Computed values

Formula; Case; Functional; Normal component of the OH kinetic energy after 5.77 fs [eV]; Normal component of the OH kinetic energy after 12.19 fs [eV]; Normal component of the OH kinetic energy after 19.66 fs [eV]; Normal component of the OH kinetic energy after 28.43 fs [eV]; Normal component of the OH kinetic energy after 38.65 fs [eV]; Normal component of the OH kinetic energy after 50.05 fs [eV]
hydroxylated monoclinic HfO2(-111), with 2.3 terminal OH and 2.3 bridging OH per nm²; recoil ejection of OH from the surface, kick along the outward normal to the group OH as a whole, which has 2 O-Hf bonds to the surface and whose O lies 1.22 Å below the highest atom, 1.31 nm² cell at 0 K, one trajectory after a recoil of 8.009 eV; r2SCAN molecular dynamics; 6.82; 4.90; 3.36; 2.32; 1.69; 1.30